We ran r²SCAN+rVV10 on the reaction Si-O + HBr → Si-Br + H-O of one molecule with one Si-O bond in amorphous SiOCN with 11 at.% H (Si₄₀O₄₀N₁₈C₁₀H₁₄ model) (at one 1.67 Å bond picked for a low product, with the attacked Si bonded to 3 O and 1 C, and the leaving O to 2 Si at an angle of 153° to the bond, before the molecule comes) (remark: the glass is a bond-switching model) and found that its Bader charge on Si at the site of attack is 3.13 e and its AIM charge on the departing oxygen atom is -1.63 e.

We ran r²SCAN+rVV10 on the reaction Si-O + H2 → Si-H + H-O of one molecule with one Si-O bond in glassy MgSiO₃ (Si–O bond length 1.68 Å (typical), attacked Si with 4 O neighbours, leaving O with 2 Si and 1 Mg neighbours at 90° and 154° to the bond, molecule absent) (remark: a learned potential made the glass) and found that its Bader charge on Si at the site of attack is 3.23 e and its AIM charge on the departing oxygen atom is -1.66 e.

We ran r²SCAN+rVV10 on the reaction Si-O + H2 → Si-H + H-O of one molecule with one Si-O bond in glassy ZrSiO₄ (at one 1.59 Å bond picked for a low transition state, with the attacked Si bonded to 4 O, and the leaving O to 1 Si and 1 Zr at an angle of 126° to the bond, before the molecule comes) (remark: a learned potential made the glass) and found that its Bader charge on Si at the site of attack is 3.23 e and its AIM charge on the departing oxygen atom is -1.49 e.

We ran r²SCAN+rVV10 on the reaction Si-O + H2S → Si-SH + H-O of one molecule with one Si-O bond in fluorosilicate glass (SiOF) with 7% F (modelled as Si36F8O68) (at one 1.59 Å bond picked as typical, with the attacked Si bonded to 1 F and 3 O, and the leaving O to 2 Si at an angle of 153° to the bond, in the product) (remark: the glass is a bond-switching model; the attacked bond doesn't fully break) and found that its Bader charge on Si at the site of attack is 3.15 e, its AIM charge on the departing oxygen atom is -1.52 e, its QTAIM charge of the molecule's S atom is -0.63 e and its q_Bader(transferred H) is 0.69 e.

We ran r²SCAN+rVV10 on the reaction Si-Si + CH3OH → Si-OCH3 + H-Si of one molecule with one Si-Si bond in amorphous H₁₂Si₁₀₈ (a-Si:H, 10 at.% H) (at one 2.47 Å bond picked for a low transition state, with the attacked Si bonded to 4 Si, and the leaving Si to 4 Si at angles of 102°, 104° and 135° to the bond, in the product) (remark: a learned potential made the glass) and found that its Bader charge on Si at the site of attack is 0.72 e, its AIM charge on the departing silicon atom is 0.87 e, its QTAIM charge of the molecule's O atom is -1.43 e and its q_Bader(transferred H) is -0.65 e.

When the reaction Si-O + NH3 → Si-NH2 + H-O of one molecule with one Si-O bond in glassy Y₂Si₂O₇ (at one 1.61 Å bond picked for a low transition state, with the attacked Si bonded to 4 O, and the leaving O to 1 Si and 2 Y at angles of 120° and 130° to the bond, before the molecule comes) is calculated with r²SCAN+rVV10 (remark: a learned potential made the glass), the Bader charge on Si at the site of attack is 3.23 e and the AIM charge on the departing oxygen atom is -1.56 e.

We ran r²SCAN+rVV10 on the reaction Si-N + HCl → Si-Cl + H-N of one molecule with one Si-N bond in amorphous Si2N2O (at one 1.73 Å bond picked for a low transition state, with the attacked Si bonded to 1 O and 3 N, and the leaving N to 3 Si at angles of 93° and 156° to the bond, before the molecule comes) (remark: a learned potential made the glass) and found that its Bader charge on Si at the site of attack is 3.10 e and its AIM charge on the departing nitrogen atom is -2.31 e.

When the reaction Si-O + HCl → Si-Cl + H-O of one molecule with one Si-O bond in glassy HfSiO₄ (in the product for a single 1.6 Å bond picked because its product lies low, with 4 O on the attacked Si and 2 Si on the leaving O at 130° to the bond) is calculated with r²SCAN+rVV10 (remark: a learned potential made the glass; the molecule splits at another bond first; the attacked bond doesn't fully break), the Bader charge on Si at the site of attack is 3.20 e, the AIM charge on the departing oxygen atom is -1.54 e, the QTAIM charge of the molecule's Cl atom is -0.76 e and the q_Bader(transferred H) is 0.67 e.

We ran r²SCAN+rVV10 on the reaction Si-CH3 + H2S → Si-SH + CH4 of one molecule with one Si-CH3 bond in amorphous hydrogenated silicon carbide (a-SiC:H) containing 42 at.% hydrogen (Si₄₀C₄₄H₆₀ model) (typical Si–C bond of 1.89 Å, with 4 C around the attacked Si and 3 H plus 1 Si on the leaving C, at angles of 111°, 111° and 112° to the bond, reactant complex) (remark: the glass is a bond-switching model) and found that its Bader charge on Si at the site of attack is 2.74 e, its AIM charge on the departing carbon atom is -0.74 e, its QTAIM charge of the molecule's S atom is 0.09 e and its q_Bader(transferred H) is -0.05 e.

We ran r²SCAN+rVV10 on the reaction Si-O + H2 → Si-H + H-O of one molecule with one Si-O bond in reduced-density amorphous SiO₂ (activated complex for one scissile bond (1.63 Å, chosen for a low TS), attacked Si center bound to 4 O, leaving-group O to 2 Si at 125° to the scissile bond) (remark: the glass is a bond-switching model) and found that its Bader charge on Si at the site of attack is 3.21 e, its AIM charge on the departing oxygen atom is -1.53 e, its Bader charge q of the attacking H from the incoming molecule is -0.56 e and its q_Bader(transferred H) is 0.52 e.

When the reaction Si-OH + HBr → Si-Br + H2O of one molecule with one Si-OH bond in amorphous SiO₂ with one OH group per six Si atoms (Si₃₆O₇₅H₆ model) (at one 1.62 Å bond picked for a low transition state, with the attacked Si bonded to 4 O, and the leaving O to 1 H and 1 Si at an angle of 124° to the bond, before the molecule comes) is calculated with r²SCAN+rVV10 (remark: the glass is a bond-switching model), the Bader charge on Si at the site of attack is 3.26 e and the AIM charge on the departing oxygen atom is -1.48 e.

We ran r²SCAN+rVV10 on the reaction Si-O + CH3OH → Si-OCH3 + H-O of one molecule with one Si-O bond in amorphous Zn2SiO4 (at one 1.62 Å bond picked as typical, with the attacked Si bonded to 4 O, and the leaving O to 1 Si and 2 Zn at angles of 120° and 141° to the bond, with the molecule beside it, before it reacts) (remark: a learned potential made the glass; other bonds change too) and found that its Bader charge on Si at the site of attack is 3.23 e, its AIM charge on the departing oxygen atom is -1.50 e, its QTAIM charge of the molecule's O atom is -1.25 e and its q_Bader(transferred H) is 0.67 e.

We ran r²SCAN+rVV10 on the reaction Si-O + CH3OH → Si-OCH3 + H-O of one molecule with one Si-O bond in amorphous Si-O-C network in which 9% of the atoms are C and none are H (model stoichiometry Si₄₂C₁₀O₆₄) (at one 1.68 Å bond picked for a low product, with the attacked Si bonded to 3 O and 1 C, and the leaving O to 2 Si at an angle of 125° to the bond, before the molecule comes) (remark: the glass is a bond-switching model) and found that its Bader charge on Si at the site of attack is 3.14 e and its AIM charge on the departing oxygen atom is -1.61 e.

When the reaction Si-N + HCl → Si-Cl + H-N of one molecule with one Si-N bond in a-SiCN:H (21 at.% H, Si₄₆N₃₂C₂₆H₂₈) (at one 1.79 Å bond picked for a low product, with the attacked Si bonded to 1 H and 3 N, and the leaving N to 3 Si at angles of 89° and 120° to the bond, with the molecule beside it, before it reacts) is calculated with r²SCAN+rVV10 (remark: the glass is a bond-switching model), the Bader charge on Si at the site of attack is 2.97 e, the AIM charge on the departing nitrogen atom is -2.31 e, the QTAIM charge of the molecule's Cl atom is -0.48 e and the q_Bader(transferred H) is 0.40 e.

When the reaction Si-O + H2S → Si-SH + H-O of one molecule with one Si-O bond in B- and P-doped silica glass with B:P:Si = 3:2:14 (simulated as Si₂₈B₆P₄O₇₅) (product state for one 1.62 Å Si–O bond chosen for a low-energy transition state, attacked Si bonded to 4 O, leaving O bonded to 2 Si with a bond angle of 144°) is calculated with r²SCAN+rVV10 (remark: the glass is a bond-switching model), the Bader charge on Si at the site of attack is 3.11 e, the AIM charge on the departing oxygen atom is -1.48 e, the QTAIM charge of the molecule's S atom is -0.66 e and the q_Bader(transferred H) is 0.67 e.

When the reaction Si-O + CH3OH → Si-OCH3 + H-O of one molecule with one Si-O bond in organosilicate glass (SiCOH) with CH2 as a quarter of its bridges (modelled as Si32C16O48H32) (at one 1.62 Å bond picked as typical, with the attacked Si bonded to 3 O and 1 C, and the leaving O to 2 Si at an angle of 133° to the bond, with the molecule beside it, before it reacts) is calculated with r²SCAN+rVV10 (remark: the glass is a bond-switching model), the Bader charge on Si at the site of attack is 3.15 e, the AIM charge on the departing oxygen atom is -1.64 e, the QTAIM charge of the molecule's O atom is -1.19 e and the q_Bader(transferred H) is 0.61 e.

We ran r²SCAN+rVV10 on the reaction Si-O + NH3 → Si-NH2 + H-O of one molecule with one Si-O bond in glassy CaMgSi₂O₆ (at one 1.65 Å bond picked for a low product, with the attacked Si bonded to 4 O, and the leaving O to 1 Si and 2 Mg at angles of 113° and 125° to the bond, with the molecule beside it, before it reacts) (remark: a learned potential made the glass; other bonds change too) and found that its Bader charge on Si at the site of attack is 3.22 e, its AIM charge on the departing oxygen atom is -1.64 e, its QTAIM charge of the molecule's N atom is -1.25 e and its q_Bader(transferred H) is 0.41 e.

We ran r²SCAN+rVV10 on the reaction Si-N + H2 → Si-H + H-N of one molecule with one Si-N bond in glassy Si₄O₅N₂ (at the transition state, for one typical 1.71 Å Si–N bond, with the attacked Si bonded to 1 O and 3 N and the leaving N to 3 Si at 113° and 119° to the bond) (remark: a learned potential made the glass; the attacked bond doesn't fully break) and found that its Bader charge on Si at the site of attack is 3.10 e, its AIM charge on the departing nitrogen atom is -2.15 e, its Bader charge q of the attacking H from the incoming molecule is -0.58 e and its q_Bader(transferred H) is 0.41 e.

When the reaction Si-CH3 + CH3OH → Si-OCH3 + CH4 of one molecule with one Si-CH3 bond in Si₂₇C₁₈O₄₅H₅₄ model of porous organosilicate glass (SiCOH) with two methyls for every three silicon atoms (transition state of attack on Si (linked to 3 O, 1 C) with C leaving (linked to 3 H, 1 Si, at 111°/111°/111° to the bond), for one representative linkage of 1.84 Å) is calculated with r²SCAN+rVV10 (remark: the glass is a bond-switching model), the Bader charge on Si at the site of attack is 3.19 e, the AIM charge on the departing carbon atom is -0.62 e, the QTAIM charge of the molecule's O atom is -1.29 e and the q_Bader(transferred H) is 0.46 e.

When the reaction Si-H + NH3 → Si-NH2 + H2 of one molecule with one Si-H bond in SiN:H (Si-rich, amorphous, H content 13 at.%, model Si₅₂N₅₆H₁₆) (at one 1.48 Å bond picked for a low transition state, with the attacked Si bonded to 1 H and 3 N, and the leaving H to 1 Si, at the transition state) is calculated with r²SCAN+rVV10 (remark: the glass is a bond-switching model; other bonds change too; a higher saddle may lie on the way), the Bader charge on Si at the site of attack is 3.08 e, the AIM charge on the departing hydrogen atom is -0.54 e, the QTAIM charge of the molecule's N atom is -1.56 e and the q_Bader(transferred H) is 0.38 e.

We ran r²SCAN+rVV10 on the reaction Si-O + NH3 → Si-NH2 + H-O of one molecule with one Si-O bond in Si₄₄O₆₆ model of amorphous SiOₓ with x = 1.5 (at one 1.62 Å bond picked as typical, with the attacked Si bonded to 3 O and 1 Si, and the leaving O to 2 Si at an angle of 150° to the bond, before the molecule comes) (remark: the glass is a bond-switching model) and found that its Bader charge on Si at the site of attack is 2.29 e and its AIM charge on the departing oxygen atom is -1.64 e.

We ran r²SCAN+rVV10 on the reaction Si-C + CH3OH → Si-OCH3 + H-C of one molecule with one Si-C bond in amorphous SiBCN with 8 at.% H (Si₂₈B₂₄N₅₄C₈H₁₀ model) (precursor complex at one representative site, r(Si–C) = 1.9 Å, first shell of attacked Si: 2 N + 2 C, of leaving C: 2 B + 2 Si, at 95°, 115° and 130° from the C–Si bond) (remark: the glass is a bond-switching model; other bonds change too) and found that its Bader charge on Si at the site of attack is 2.89 e, its AIM charge on the departing carbon atom is -2.62 e, its QTAIM charge of the molecule's O atom is -1.30 e and its q_Bader(transferred H) is 0.65 e.